When the Mg-Cu-Zn compound MgCuZn (Imma) (uniaxial ε_[100] = +3%, ε⊥ = 0) is calculated with PBEsol, the mean density of states in a window of roughly ±0.2 eV centred on EF is 0.252 states/eV per atom and the uniaxial stress (+ tensile, − compressive) is 4.928 GPa.
We ran PBEsol on TaNbN2 (P-3m1) and found that its mean density of states in a window of roughly ±0.2 eV centred on EF is 0.495 states/eV per atom.
We ran rev-vdW-DF2 on MnGe3SSe3 (Pm) (remark: doubtful) and found that its mean density of states in a window of roughly ±0.2 eV centred on EF is 0.057 states/eV per atom and its degree of spin polarisation around EF is 21.75 %.
We ran LDA+SOC on MoN (molybdenum nitride) (P-6m2) (using the NbN cell parameters) and found that its mean density of states in a window of roughly ±0.2 eV centred on EF is 0.628 states/eV per atom and its average band velocity magnitude at EF is 5.417 10⁵ m/s.